(La_Hf, V_O) defect pair at the 180° domain wall parallel to (100) in the polar orthorhombic Pca2₁ phase of HfO2 (with the tetragonal pattern reversed and the polar layers in register, charge +1, defect at (0, 0, 0) and (-0.25, -0.25, 0.25) of the non-polar parent's cell, 3-fold O site, one defect per 51 Å² of wall) was studied in r2SCAN on r2SCAN+rVV10 geometries (remark: not checked against measurements; the wall slides freely from some places; the wall is held partway through a step, so it depends on the defects' spacing; uncorrected for its images' field, which can attract the wall), where its binding energy of the defect to the domain wall, positive for attraction equals 1.119 eV.

Within r2SCAN+rVV10, aluminum substituted for hafnium and complexed with one oxygen vacancy at the head-to-tail 90° (011) domain boundary in orthorhombic HfO2 (space group Pca21) (a twin that exchanges b and c, by the operation (a,c,b), charge +1, defect at (0.5, 0, 0.5) and (0.25, -0.25, 0.75) of the non-polar parent's cell, 3-fold O site, one defect per 74 Å² of wall) (remark: not checked against measurements; the periodic cell distorts the wall's potential step; the wall slides freely from some places; uncorrected for its images' field, which can attract the wall) is found to have a binding energy of the defect to the domain wall, positive for attraction of 0.487 eV.

Within r2SCAN+rVV10, (Y_Hf, V_O) defect pair at the 180° domain wall parallel to (110) in the polar orthorhombic Pca2₁ phase of Hf0.5Zr0.5O2 (with the tetragonal pattern reversed and the polar layers in register, cations ordered in planes that alternate along c, charge +1, defect at (0, 0, 0) and (0.25, -0.25, 0.25) of the non-polar parent's cell, 3-fold O site, one defect per 74 Å² of wall) (remark: not checked against measurements; uncorrected for its images' field, which can attract the wall) is found to have a binding energy of the defect to the domain wall, positive for attraction of 0.982 eV and an absolute value of the defect energy difference between the two domains of 0.000 eV.

substitutional zirconium at the Hf site in the 180° polarization domain wall lying on (010) in Pca2_1 HfO2 (with the tetragonal pattern kept and the polar layers in register, at -2% biaxial strain across the polar axis, charge 0, defect at (0, 0, 0) of the non-polar parent's cell, one defect per 52 Å² of wall) was studied in r2SCAN on r2SCAN+rVV10 geometries (remark: not checked against measurements), where its binding energy of the defect to the domain wall, positive for attraction equals 0.037 eV and its absolute value of the defect energy difference between the two domains equals 0.001 eV.

Within PBEsol on r2SCAN+rVV10 geometries, Mn in place of Ti paired with a vacancy of O at the head-to-tail 90° domain wall on (101) in tetragonal PbTiO3 (charge 0, defect at (0.5, 0.5, 0.5) and (0.5, 0.5, 0) of the non-polar parent's cell, one defect per 89 Å² of wall) (remark: not checked against measurements) is found to have a binding energy of the defect to the domain wall, positive for attraction of 0.298 eV and an absolute value of the defect energy difference between the two domains of 0.017 eV.